β-Si3N4(10-10) with 4.5 NH2 and 4.5 NH per nm², C atom (in C5H7O2, which has no bond to the surface; bonded to H and 2 C) of reacted acetylacetone (enol) (split into C5H7O2 (with no bond to the surface) and H (on N)), coverage 0.76 per nm² by r²SCAN ΔSCF on r²SCAN+rVV10 geometries (remark: not checked against measurements; other products may be lower) => C 1s core-electron binding energy shift (ΔCEBE) from the C whose bonded neighbours are H and 2 C in gas-phase H(acac) -2.06 eV, initial-state part of the C 1s shift (relative to C bonded to H and 2 C in gaseous Hacac) -0.85 eV, final-state (screening) part of the C 1s shift (relative to C bonded to H and 2 C in gaseous Hacac) -1.21 eV
bare Si(111) reconstructed 2×2 with adatoms and rest atoms, C atom (in C2H4O2; bonded to 2 O and C, and to Si of the surface) of reacted acetic acid (inserted into a surface Si-Si bond), surface concentration Γ = 0.65 nm⁻² by PBEsol ΔSCF on r²SCAN+rVV10 geometries (remark: not checked against measurements; the real surface's full reconstruction is left out; other products may be lower) => C 1s XPS chemical shift referenced to the C atom bonded to C and 2 O in the free AcOH molecule -3.42 eV
hydroxylated α-Al2O3(0001), with 15.3 bridging OH per nm², C atom (in C6H14AlO2; bonded to H, O and 2 C; one of 2 alike) of the adsorbed product of the step O-H* + Al(OiPr)3 → O-Al(OiPr)2* + iPrOH, coverage 0.73 per nm² by HSE06 ΔSCF on r²SCAN+rVV10 geometries (remark: not checked against measurements; the product may have lower forms) => core-level C 1s binding-energy shift (relative to C bonded to H, O and 2 C in gaseous Al(OiPr)3) -1.78 eV
clean RuAl(110), C atom (bonded to 3 C, and to Ru of the surface) of intact adsorbed (2,4-dimethylpentadienyl)(ethylcyclopentadienyl)ruthenium, surface concentration Γ = 1.00 nm⁻² by PBEsol ΔSCF on r²SCAN+rVV10 geometries (remark: not checked against measurements; partly dissociated, with a bond stretched by over 18%) => core-level C 1s binding-energy shift (relative to C bonded to 3 C and Ru in gaseous Ru(EtCp)(dmpd), 1.43, 1.43, 1.51 and 2.15 Å from its heavy neighbours, after adding the adsorbate-free surface's work function) -0.75 eV
uncovered (110) face of molybdenum, C atom (bonded to 3 C, and to Mo of the surface) of intact adsorbed Ru(EtCp)2, surface concentration Γ = 0.89 nm⁻² by PBEsol ΔSCF on r²SCAN+rVV10 geometries (remark: not checked against measurements; partly dissociated, with a bond stretched by over 18%) => core-level C 1s binding-energy shift (relative to C bonded to 3 C and Ru in gaseous Ru(EtCp)2, after adding the adsorbate-free surface's work function) -0.68 eV
hydroxylated wurtzite ZnO(10-10), with 3.0 terminal OH, 3.0 bridging OH and 3.0 H2O per nm², C atom (in C4H10AlO; bonded to H, O and 2 C) of the adsorbed product of the step O-H* + AlMe2(OiPr) → O-AlMe(OiPr)* + CH4, coverage 0.75 per nm² by PBEsol ΔSCF on r²SCAN+rVV10 geometries (remark: not checked against measurements; the product may have lower forms) => carbon 1s core-electron binding energy shift (ΔCEBE) relative to C bonded to H, O and 2 C in gaseous (CH3)2AlOCH(CH3)2 -1.05 eV
uncovered (111) face of aluminum, C atom (in C6H7; bonded to 3 C, and to Al of the surface) of reacted Pt(MeCp)Me3 (split into C3H9Pt (on Al) and C6H7 (on Al)), surface concentration Γ = 0.91 nm⁻² by RPBE ΔSCF on r²SCAN+rVV10 geometries (remark: not checked against measurements; other products may be lower; a charge-transfer final state, so the main line may lie higher) => core-level C 1s binding-energy shift (relative to C bonded to 3 C and Pt in gaseous Pt(MeCp)Me3, after adding the adsorbate-free surface's work function) -1.41 eV
bare monoclinic ZrO2(001), C atom (in C3H9Si; bonded to 3 H and Si; one of 3 alike) of reacted SiMe3Cl (split into C3H9Si (on O) and Cl (on Zr)), coverage 0.93 per nm² by r²SCAN ΔSCF on r²SCAN+rVV10 geometries (remark: not checked against measurements; the surface is metastable, as it has a lower form; other products may be lower) => C 1s BE shift referenced to C attached to 3 H and one Si in chlorotrimethylsilane vapor -0.91 eV, initial-state effect on the C 1s CLBE shift, referenced to C bonded to 3 H and Si in SiMe3Cl vapor 0.15 eV, final-state component of the C 1s XPS shift relative to C with 3 H and Si neighbors in gaseous chlorotrimethylsilane -1.06 eV
uncovered (111) face of palladium, C atom (in CH3Ga; bonded to 3 H and Ga) of reacted GaMe3 (split into CH3Ga (on Pd) and 2 × CH3 (on Pd)), surface concentration Γ = 0.95 nm⁻² by PBEsol ΔSCF on r²SCAN+rVV10 geometries (remark: not checked against measurements; other products may be lower) => C 1s CLS (ref.: C bonded to 3 H and Ga in GaMe3 gas, WF of adsorbate-free surface added) -0.66 eV
α-cristobalite SiO2(101) with 4.9 single silanols per nm², C atom (in C4H13N2O3Si; bonded to 3 H and N; one of 4 alike) of the adsorbed product of the step O-SiH(NMe2)2* + O3 → O-Si(NMe2)2(OOOH)* (earlier: SiH(NMe2)3 binds at O-H and loses NMe2 as HNMe2), coverage 0.61 per nm² by r²SCAN ΔSCF on r²SCAN+rVV10 geometries (remark: not checked against measurements; the product may have lower forms) => shift in carbon 1s binding energy from that of carbon bonded to 3 H and N in tris(dimethylamino)silane vapour 0.04 eV, C 1s BE shift (initial-state only, vs. C bound to 3 H and N in (Me2N)3SiH gas) 0.69 eV, final-state (screening) part of the C 1s shift relative to C bonded to 3 H and N in gaseous SiH(NMe2)3 -0.65 eV
clean Cu$_{2}$O(111), C atom (bonded to H, N and C; one of 2 alike) of intact adsorbed pyridine, surface concentration Γ = 0.81 nm⁻² by HSE06 ΔSCF on r²SCAN+rVV10 geometries (remark: not checked against measurements; another termination may be more stable; the surface is metastable, as it has a lower form; includes a rearrangement of the slab; less sure, as electrons probably drifted into a level that the hole pulls down) => C 1s CLBE shift referenced to the C bonded to H, N and C in the free pyridine molecule 0.07 eV
bare NiSi(010), in the setting Pnma, whose b is the shortest axis, C atom (bonded to 3 H and Si; one of 2 alike) of intact adsorbed SiMe2Cl2, coverage 0.89 per nm² by RPBE ΔSCF on r²SCAN+rVV10 geometries (remark: not checked against measurements; the thin slab distorts; the surface is metastable, as it has a lower form; at best metastable, as a reacted form is lower; the hole is probably overscreened in this small cell) => core-level C 1s binding-energy shift (relative to C bonded to 3 H and Si in gaseous SiMe2Cl2, after adding the adsorbate-free surface's work function) -0.92 eV
SiO2 on the polar faces of 4H-SiC, C atom (bonded to 1 H at 1.08 Å and 3 Si at 1.85 to 1.86 Å; bonded to the added H; 3.9 Å into the 4H-SiC from the interface at the Si face (0001) of 4H-SiC) at a Si vacancy with added 3 H (charge -1; 3.4 Å into the 4H-SiC from the interface at the Si face (0001) of 4H-SiC) in a stack by r²SCAN ΔSCF on HSE06 geometries (remark: atoms' shifts narrowly missed their lab check; one small model of the interface) => C 1s core-level shift (CLS) referenced to the average binding energy inside the 4H-SiC with the defect absent -0.49 eV
TiN(111), with a full layer of NH in the places of the next N, C atom (bonded to 3 F and C; C-F 1.35 to 1.36 Å, C-C 1.49 Å) of intact adsorbed hexafluoroacetylacetone (enol), coverage 1.08 per nm² by PBEsol ΔSCF on r²SCAN+rVV10 geometries (remark: not checked against measurements; an idealized termination; a bond of the surface opens) => core-level C 1s binding-energy shift (relative to C bonded to 3 F and C in gaseous Hhfac, 1.34, 1.34, 1.34 and 1.52 Å from its heavy neighbours, after adding the adsorbate-free surface's work function) -4.59 eV
4H-SiC in #186, substitutional Ga impurity at the Si site paired with a substitutional Ga impurity at the Si site (Ga$_{Si}$–Ga$_{Si}$), 4H polytype, charge 0, on the Si site with 4 C at 1.89 to 1.90 Å, atom: C with 3 Si at 1.85 to 1.86 Å and 1 Ga at 1.98 Å, 2.0 Å from the defect by PBEsol ΔSCF on r²SCAN geometries (remark: such values missed their lab check; the ground state's spin is unsure; less sure, as charge may have moved towards the hole) => carbon 1s core-electron binding energy minus its value at the same site in the defect-free lattice -0.46 eV, C 1s core-level binding energy shift relative to the average over C sites in the perfect crystal -0.49 eV
Ir(111) surface with a 1/4 ML (2×2) oxygen overlayer in fcc hollow sites, C atom (bonded to H, 2 C and Ir; C-C 1.43 to 1.51 Å, C-Ir 2.18 Å; one of 4 alike) of intact adsorbed (1,3-cyclohexadiene)(methylcyclopentadienyl)iridium, surface concentration Γ = 0.98 nm⁻² by r²SCAN ΔSCF on r²SCAN+rVV10 geometries (remark: not checked against measurements; partly dissociated, with a bond stretched by over 18%; a bond of the surface opens) => core-level C 1s binding-energy shift (relative to C bonded to H, 2 C and Ir in gaseous Ir(MeCp)(chd), a mean over 4 such atoms, after adding the adsorbate-free surface's work function) 0.10 eV, initial-state part of the C 1s shift (relative to C bonded to H, 2 C and Ir in gaseous Ir(MeCp)(chd), a mean over 4 such atoms, after adding the adsorbate-free surface's work function) 2.34 eV, final-state (screening) part of the C 1s shift (relative to C bonded to H, 2 C and Ir in gaseous Ir(MeCp)(chd), a mean over 4 such atoms, after adding the adsorbate-free surface's work function) -2.24 eV
non-crystalline HfO$_{2}$ carrying 6.7 fluorine atoms per nm² of surface, C atom (bonded to 3 H and Ga, and to Hf of the surface) of intact adsorbed GaMe3, surface concentration Γ = 0.84 nm⁻² by r²SCAN ΔSCF on r²SCAN+rVV10 geometries (remark: not checked against measurements; one small patch, and a learned potential made the glass; the surface is metastable, as it has a lower form) => C 1s binding energy shift with respect to C bound to 3 H and one Ga in gaseous trimethylgallium -0.20 eV, initial-state term of the C 1s core-level shift versus C with 3 H and Ga neighbours in GaMe3 vapour 1.19 eV, final-state part of the C 1s binding-energy shift vs. C bonded to 3 H and Ga in gas-phase TMGa -1.39 eV
bare hexagonal La$_{2}$O$_{3}$(0001) surface, C atom (bonded to O and 2 C, and to O of the surface) of intact adsorbed hexafluoroacetylacetone (enol), surface concentration Γ = 0.83 nm⁻² by PBEsol ΔSCF on r²SCAN+rVV10 geometries (remark: not checked against measurements; a little less sure, as it converged slowly) => C 1s core-level shift vs. gas-phase hexafluoroacetylacetone (reference C bonded to O and 2 C, 1.23, 1.43 and 1.54 Å from its non-H neighbours) -1.33 eV
bare Cu(111), C atom (bonded to 3 H and N; one of 8 alike) of intact adsorbed Zr(NMe2)4, coverage 0.67 per nm² by RPBE ΔSCF on r²SCAN+rVV10 geometries (remark: not checked against measurements) => core-level C 1s binding-energy shift (relative to C bonded to 3 H and N in gaseous Zr(NMe2)4, a mean over 8 such atoms, after adding the adsorbate-free surface's work function) -0.65 eV
Si$_{0.5}$Ge$_{0.5}$(100)-p(2×2) (clean, asymmetric-dimer model), C atom (bonded to H, 2 C and Hf; one of 5 alike) of intact adsorbed HfCp(NMe2)3, surface concentration Γ = 0.82 nm⁻² by PBEsol ΔSCF on r²SCAN+rVV10 geometries (remark: not checked against measurements; one random arrangement of the alloy; partly dissociated, with a bond stretched by over 18%; at best metastable, as a reacted form is lower) => C 1s BE shift from gas-phase CpHf(NMe2)3 (reference atom: C bonded to H, 2 C and Hf) -0.17 eV
Ru(0001), with a full layer of H in fcc hollows, C atom (bonded to 2 H, N and C; one of 2 alike) of intact adsorbed SiH3(NEt2), coverage 0.99 per nm² by PBEsol ΔSCF on r²SCAN+rVV10 geometries (remark: not checked against measurements) => core-level C 1s binding-energy shift (relative to C bonded to 2 H, N and C in gaseous SiH3(NEt2), after adding the adsorbate-free surface's work function) -0.82 eV
clean AlN(10$\bar{1}$0), C atom (bonded to O and Mo, and to N of the surface; C-O 1.29 Å, C-Mo 2.20 Å, C-surface N 1.44 Å) of intact adsorbed Mo(CO)6, surface concentration Γ = 1.08 nm⁻² by HSE06 ΔSCF on r²SCAN+rVV10 geometries (remark: not checked against measurements; a bond of the surface opens; less sure, as electrons probably drifted into a level that the hole pulls down) => C 1s XPS chemical shift vs. C bonded to O and Mo in gaseous molybdenum hexacarbonyl -2.32 eV
pristine (101) facet of anatase TiO$_{2}$, C atom (bonded to H and 2 C) of intact adsorbed acetylacetone (enol), surface concentration Γ = 0.86 nm⁻² by r²SCAN ΔSCF on r²SCAN+rVV10 geometries (remark: not checked against measurements) => C 1s core-electron binding energy shift (ΔCEBE) from the C whose bonded neighbours are H and 2 C in gas-phase H(acac) 0.30 eV, initial-state part of the C 1s shift (relative to C bonded to H and 2 C in gaseous Hacac) 1.45 eV, final-state (screening) part of the C 1s shift (relative to C bonded to H and 2 C in gaseous Hacac) -1.15 eV
InGaZnO$_{4}$ (amorphous, 6.9 surface OH per nm²), C atom (in C12H33N4Zr; bonded to 2 H, N and C; one of 4 alike) of reacted Zr(NEtMe)4 (turned into C12H33N4Zr (with H from the slab, on Ga and O)), surface concentration Γ = 0.43 nm⁻² by PBEsol ΔSCF on r²SCAN+rVV10 geometries (remark: not checked against measurements; one small patch, and a learned potential made the glass; the surface is metastable, as it has a lower form; other products may be lower) => C 1s binding energy shift relative to the C bonded to 2 H, N and C in Zr(NEtMe)4 vapor -0.51 eV
bare InP(110), C atom (in C2H5; bonded to 2 H and C, and to In of the surface) of the adsorbed product of the step ZnEt2 → ZnEt* + Et*, coverage 0.68 per nm² by HSE06 ΔSCF on r²SCAN+rVV10 geometries (remark: not checked against measurements; the product may have lower forms) => core-level C 1s binding-energy shift relative to C bonded to 3 H and C in gaseous ZnEt2 -2.28 eV
amorphous Ta2O5 with 4.7 OH per nm², C atom (in C7H12NOZr; bonded to H, 2 C and Zr; one of 5 alike) of the adsorbed product of the step O-Zr(C5H5)(NMe2)2* + H2O → O-Zr(C5H5)(NMe2)(OH)* + HNMe2 (earlier: ZrCp(NMe2)3 binds at O-H and loses NMe2 as HNMe2), coverage 0.79 per nm² by HSE06 ΔSCF on r²SCAN+rVV10 geometries (remark: not checked against measurements; one small patch, and a learned potential made the glass; the surface is metastable, as it has a lower form; the product may have lower forms) => C 1s BE shift referenced to C bonded to H, 2 C and Zr in gas-phase ZrCp(NMe2)3 -0.06 eV
bare NiAl(110), C atom (bonded to 3 H and C; 3.7 Å above the adsorbate-free surface's top heavy atom) of intact adsorbed iPrOH, coverage 1.08 per nm² by r²SCAN ΔSCF on r²SCAN+rVV10 geometries (remark: not checked against measurements; the hole is probably overscreened in this small cell) => core-level C 1s binding-energy shift (relative to C bonded to 3 H and C in gaseous iPrOH, a mean over 2 such atoms, after adding the adsorbate-free surface's work function) -0.35 eV, final-state (screening) part of the C 1s shift (relative to C bonded to 3 H and C in gaseous iPrOH, a mean over 2 such atoms, after adding the adsorbate-free surface's work function) -1.67 eV
hydroxylated bixbyite In2O3(111), with 3.4 bridging OH per nm², C atom (in C5H7O2; bonded to 3 H and C; one of 2 alike) of reacted acetylacetone (enol) (split into C5H7O2 (on In) and H (on O)), coverage 0.56 per nm² by PBEsol ΔSCF on r²SCAN+rVV10 geometries (remark: not checked against measurements; other products may be lower) => core-level shift of C 1s with respect to the C bonded to 3 H and C in gaseous acetylacetone, averaged over 2 such atoms -1.69 eV
clean GaN(10$\bar{1}$0), C atom (bonded to H and 2 C, and to Ga of the surface) of intact adsorbed hexafluoroacetylacetone (enol), surface concentration Γ = 1.01 nm⁻² by r²SCAN ΔSCF on r²SCAN+rVV10 geometries (remark: not checked against measurements; at best metastable, as a reacted form is lower) => C 1s core-level shift relative to C bonded to H and 2 C in gas-phase Hhfac -2.16 eV, initial-state part of the C 1s shift (relative to C bonded to H and 2 C in gaseous Hhfac) -0.33 eV, final-state (screening) part of the C 1s shift (relative to C bonded to H and 2 C in gaseous Hhfac) -1.83 eV